Simulation summary

With BEEF-vdW on rev-vdW-DF2 geometries, we obtain for an ordered monolayer of the alkyne C10H18 (R-C≡CH → RCC* + ½ H2, R = octyl) on bare Al(111) (remark: not checked against measurements; a thicker slab binds a little more weakly; a small difference, which magnifies errors) a differential reaction energy per molecule from 3.63 to 4.15 molecules/nm² (negative = favorable) of 0.2 eV and a differential reaction energy per molecule from 4.15 to 4.84 molecules/nm² (negative = favorable) of -0.7 eV.

Calculations on an ordered monolayer of the phosphonic acid C4H11O3P (R-PO(OH)2 → RPO3H* + ½ H2, R = butyl) on clean Pt(111) with rev-vdW-DF2 (remark: not checked against measurements; a small difference, which magnifies errors; at one density or more, includes a rearrangement of the surface) yield a differential reaction energy per molecule from 4.28 to 5.00 molecules/nm² (negative = favorable) of -1.0 eV.

Calculations on an ordered monolayer of the amine C12H27N (R-NH2 → RNH2*, R = dodecyl) on clean rutile TiO2(110) with r2SCAN+rVV10 on rev-vdW-DF2 geometries (remark: not checked against measurements; sensitive to the slab's thickness; a small difference, which magnifies errors) yield a differential reaction energy per molecule from 2.61 to 3.49 molecules/nm² (negative = favorable) of -1.8 eV.

Calculations on an ordered monolayer of the thiol C6H6S (R-SH → RS* + ½ H2, R = phenyl) on bare Cu(110) with rev-vdW-DF2 (remark: not checked against measurements; without the metal adatoms that real thiolates bind; a thicker slab binds a little more weakly; a small difference, which magnifies errors) yield a differential reaction energy per molecule from 3.72 to 4.46 molecules/nm² (negative = favorable) of -1.0 eV.

With r2SCAN+rVV10 on rev-vdW-DF2 geometries, we obtain for an ordered monolayer of the amine C12H27N (R-NH2 → RNH2*, R = dodecyl) on clean Ta(110) (remark: not checked against measurements; a small difference, which magnifies errors) a differential reaction energy per molecule from 3.72 to 4.35 molecules/nm² (negative = favorable) of -1.3 eV and a differential reaction energy per molecule from 4.35 to 5.21 molecules/nm² (negative = favorable) of -1.7 eV.

Calculations on an ordered monolayer of the aminosilane C12H29NSi (O-H* + R-SiMe2(NMe2) → O-SiMe2R* + HNMe2, R = octyl) on 4H-SiC(0001), with one OH on each top Si atom with rev-vdW-DF2 (remark: not checked against measurements; on the hexagonally stacked one of this polytype's two terraces; a small difference, which magnifies errors) yield a differential reaction energy per molecule from 2.04 to 2.44 molecules/nm² (negative = favorable) of 0.8 eV and a differential reaction energy per molecule from 2.44 to 3.05 molecules/nm² (negative = favorable) of -1.1 eV.

With optB88-vdW on rev-vdW-DF2 geometries, we obtain for an ordered monolayer of C6H6O (R-OH → RO* + H*, R = phenyl, H* on a surface anion) on bare tetragonal SrTiO3(001), TiO2-ended (remark: not checked against measurements; a small difference, which magnifies errors) a differential reaction energy per molecule from 2.20 to 3.30 molecules/nm² (negative = favorable) of -1.6 eV and a differential reaction energy per molecule from 3.30 to 4.95 molecules/nm² (negative = favorable) of -1.7 eV.

Calculations on an ordered monolayer of the amine C12H27N (R-NH2 → RNH2*, R = dodecyl) on bare rutile GeO2(110) with BEEF-vdW on rev-vdW-DF2 geometries (remark: not checked against measurements; sensitive to the slab's thickness; a small difference, which magnifies errors; at one density or more, not every molecule is bonded to the surface) yield a differential reaction energy per molecule from 3.74 to 4.20 molecules/nm² (negative = favorable) of -1.5 eV.

With r2SCAN+rVV10 on rev-vdW-DF2 geometries, we obtain for an ordered monolayer of the carboxylic acid C8H8O2 (R-COOH → RCOO* + ½ H2, R = benzyl) on clean Ag(111) (remark: not checked against measurements; a small difference, which magnifies errors) a differential reaction energy per molecule from 3.47 to 3.97 molecules/nm² (negative = favorable) of -0.5 eV and a differential reaction energy per molecule from 3.97 to 4.63 molecules/nm² (negative = favorable) of -0.8 eV.

With BEEF-vdW on rev-vdW-DF2 geometries, we obtain for an ordered monolayer of the sulfonic acid C4H10O3S (R-SO3H → RSO3* + H*, R = butyl, H* on a surface anion) on bare GaN(10-10) (remark: not checked against measurements; a small difference, which magnifies errors) a differential reaction energy per molecule from 2.43 to 3.04 molecules/nm² (negative = favorable) of -4.1 eV and a differential reaction energy per molecule from 3.04 to 4.06 molecules/nm² (negative = favorable) of -2.5 eV.

With optB88-vdW on rev-vdW-DF2 geometries, we obtain for an ordered monolayer of the carboxylic acid C19H38O2 (R-COOH → RCOO* + ½ H2, R = octadecyl) on bare Mo(110) (remark: not checked against measurements; a small difference, which magnifies errors; at one density or more, a carboxylate has bent over, and binds through its carbon too) a differential reaction energy per molecule from 4.09 to 4.77 molecules/nm² (negative = favorable) of -4.3 eV.

Calculations on an ordered monolayer of the carboxylic acid C7H5F9O2 (R-COOH → RCOO* + H*, R = 1H,1H,2H,2H-perfluorohexyl, H* on a surface anion) on clean (0001) facet of α-phase Al2O3 with rev-vdW-DF2 (remark: not checked against measurements; a small difference, which magnifies errors; at one density or more, includes a rearrangement of the surface; at one density or more, a surface atom has sunk, which raises the work function, and another form may be as low) yield a differential reaction energy per molecule from 2.04 to 2.56 molecules/nm² (negative = favorable) of -1.7 eV.

With r2SCAN+rVV10 on rev-vdW-DF2 geometries, we obtain for an ordered monolayer of the amine C8H19N (R-NH2 → RNH2*, R = octyl) on pristine NiAl(110) (remark: not checked against measurements; a small difference, which magnifies errors) a differential reaction energy per molecule from 3.46 to 4.33 molecules/nm² (negative = favorable) of -1.0 eV.

Calculations on an ordered monolayer of the amine C12H27N (R-NH2 → RNH2*, R = dodecyl) on clean Ru(10-10) with rev-vdW-DF2 (remark: not checked against measurements; a small difference, which magnifies errors) yield a differential reaction energy per molecule from 3.49 to 4.36 molecules/nm² (negative = favorable) of -1.9 eV.

Calculations on an ordered monolayer of the carboxylic acid C7HF5O2 (R-COOH → RCOO* + ½ H2, R = pentafluorophenyl) on clean Au(111) with BEEF-vdW on rev-vdW-DF2 geometries (remark: not checked against measurements; without the herringbone reconstruction; a small difference, which magnifies errors) yield a differential reaction energy per molecule from 2.75 to 3.43 molecules/nm² (negative = favorable) of -0.2 eV and a differential reaction energy per molecule from 3.43 to 3.92 molecules/nm² (negative = favorable) of -0.5 eV.

With r2SCAN+rVV10 on rev-vdW-DF2 geometries, we obtain for an ordered monolayer of the amine C12H27N (R-NH2 → RNH2*, R = dodecyl) on bare ZrN(100) (remark: not checked against measurements; a small difference, which magnifies errors) a differential reaction energy per molecule from 3.18 to 3.82 molecules/nm² (negative = favorable) of -1.8 eV and a differential reaction energy per molecule from 3.82 to 4.77 molecules/nm² (negative = favorable) of -1.4 eV.

Calculations on an ordered monolayer of the thiol C11H25NS (R-SH → RS* + ½ H2, R = 11-aminoundecyl) on clean W(110) with r2SCAN+rVV10 on rev-vdW-DF2 geometries (remark: not checked against measurements; a small difference, which magnifies errors) yield a differential reaction energy per molecule from 3.54 to 4.04 molecules/nm² (negative = favorable) of -3.7 eV and a differential reaction energy per molecule from 4.04 to 4.72 molecules/nm² (negative = favorable) of -3.0 eV.

Calculations on an ordered monolayer of the carboxylic acid C13H26O2 (R-COOH → RCOO* + ½ H2, R = dodecyl) on clean Ir(111) with optB88-vdW on rev-vdW-DF2 geometries (remark: not checked against measurements; a thicker slab probably binds a little more strongly; a small difference, which magnifies errors) yield a differential reaction energy per molecule from 3.93 to 4.49 molecules/nm² (negative = favorable) of -2.6 eV and a differential reaction energy per molecule from 4.49 to 5.24 molecules/nm² (negative = favorable) of -1.3 eV.

With r2SCAN+rVV10 on rev-vdW-DF2 geometries, we obtain for an ordered monolayer of the amine C10H6F17N (R-NH2 → RNH2*, R = 1H,1H,2H,2H-perfluorodecyl) on clean θ-TaN(0001) (Ta-terminated) (remark: not checked against measurements; the uncoated surface has a lower, rebuilt form; a small difference, which magnifies errors) a differential reaction energy per molecule from 2.69 to 3.36 molecules/nm² (negative = favorable) of -2.2 eV and a differential reaction energy per molecule from 3.36 to 3.84 molecules/nm² (negative = favorable) of -1.8 eV.

With r2SCAN+rVV10 on rev-vdW-DF2 geometries, we obtain for an ordered monolayer of the carboxylic acid C5H10O2 (R-COOH → RCOO* + H*, R = butyl, H* on a surface anion) on bare wurtzite ZnO(10-10) (remark: not checked against measurements; a small difference, which magnifies errors) a differential reaction energy per molecule from 2.98 to 3.98 molecules/nm² (negative = favorable) of -1.6 eV and a differential reaction energy per molecule from 3.98 to 4.47 molecules/nm² (negative = favorable) of -1.3 eV.

Calculations on an ordered monolayer of the sulfonic acid C12H26O3S (R-SO3H → RSO3* + H*, R = dodecyl, H* on a surface anion) on pristine MgO(100) with optB88-vdW on rev-vdW-DF2 geometries (remark: not checked against measurements; a small difference, which magnifies errors) yield a differential reaction energy per molecule from 3.25 to 3.79 molecules/nm² (negative = favorable) of -1.8 eV and a differential reaction energy per molecule from 3.79 to 4.55 molecules/nm² (negative = favorable) of -4.9 eV.

Calculations on an ordered monolayer of the phosphonic acid C12H27O3P (R-PO(OH)2 → RPO3H* + ½ H2, R = dodecyl) on clean Ni(111) with optB88-vdW on rev-vdW-DF2 geometries (remark: not checked against measurements; a small difference, which magnifies errors) yield a differential reaction energy per molecule from 3.21 to 3.85 molecules/nm² (negative = favorable) of -2.6 eV and a differential reaction energy per molecule from 3.85 to 4.81 molecules/nm² (negative = favorable) of -3.3 eV.

Calculations on an ordered monolayer of the alcohol C18H38O (R-OH → RO* + H*, R = octadecyl, H* on a surface anion) on bare β-Ga2O3(010) with optB88-vdW on rev-vdW-DF2 geometries (remark: not checked against measurements; the uncoated surface has a lower, rebuilt form; a small difference, which magnifies errors) yield a differential reaction energy per molecule from 2.91 to 4.37 molecules/nm² (negative = favorable) of -3.6 eV.

Calculations on an ordered monolayer of the alcohol C8H18O (R-OH → RO* + H*, R = octyl, H* on a surface anion) on adsorbate-free hexagonal-phase La2O3(0001) with r2SCAN+rVV10 on rev-vdW-DF2 geometries (remark: not checked against measurements; a small difference, which magnifies errors; at one density or more, includes a rearrangement of the surface) yield a differential reaction energy per molecule from 2.99 to 3.74 molecules/nm² (negative = favorable) of -2.5 eV and a differential reaction energy per molecule from 3.74 to 4.99 molecules/nm² (negative = favorable) of -1.5 eV.